## tetragonal Fe5Al4 in I4/mmm, #139
DFT-r2SCAN results
largest atomic moment: 2.82 μB
magnetisation: 1.25 T
size of the spin polarisation at Fermi level: 39 %
lead of parallel spins over the best other order: 118 meV per magnetic atom